Calculations on C6H4S4 (P21/c) (at 6 GPa) with rVV10 (remark: without LO-TO splitting) yield a maximum zone-center phonon frequency (no LO-TO splitting) of 3181 cm⁻¹.
Calculations on C6H5ClN2 (P-1) with rVV10 (remark: without LO-TO splitting) yield a maximum zone-center phonon frequency (no LO-TO splitting) of 3156 cm⁻¹.
Calculations on C13H9NSe (P212121) (at 4 GPa) with r2SCAN+D3(BJ) (remark: without LO-TO splitting) yield a maximum zone-center phonon frequency (no LO-TO splitting) of 3261 cm⁻¹.
With SevenNet-l3i5 (machine-learned potential), we obtain for BaAgInGa2 (Imm2) (remark: without LO-TO splitting) a maximum zone-center phonon frequency (no LO-TO splitting) of 165 cm⁻¹.
Calculations on Au2NiSn (P4/nmm) with PET-OMat-S (machine-learned potential) (remark: without LO-TO splitting) yield a maximum zone-center phonon frequency (no LO-TO splitting) of 186 cm⁻¹.
Calculations on LiGeBiTe3 (P3m1) with rev-vdW-DF2 (remark: without LO-TO splitting) yield a maximum zone-center phonon frequency (no LO-TO splitting) of 214 cm⁻¹.
With SevenNet-l3i5 (machine-learned potential), we obtain for La2MnFeO6 (R-3) (remark: without LO-TO splitting) a maximum zone-center phonon frequency (no LO-TO splitting) of 572 cm⁻¹.
With PBEsol, we obtain for Li2CdSiS2Te2 (C2) (remark: without LO-TO splitting) a maximum zone-center phonon frequency (no LO-TO splitting) of 508 cm⁻¹.
Calculations on IrPtRh4Ni2Al8 (Imm2) with PET-OMat-S (machine-learned potential) (remark: without LO-TO splitting) yield a maximum zone-center phonon frequency (no LO-TO splitting) of 397 cm⁻¹.
With PBEsol, we obtain for PbHg2Te3 (P-3m1) (remark: without LO-TO splitting) a maximum zone-center phonon frequency (no LO-TO splitting) of 108 cm⁻¹.
Calculations on Al3P2As (Immm) with GFN1-xTB (tight binding) (remark: without LO-TO splitting) yield a maximum zone-center phonon frequency (no LO-TO splitting) of 281 cm⁻¹.
Calculations on Cu2NiSn (P4/mmm) ([110] axis strained uniaxially by -3%) with r2SCAN (remark: without LO-TO splitting) yield a maximum zone-center phonon frequency (no LO-TO splitting) of 250 cm⁻¹.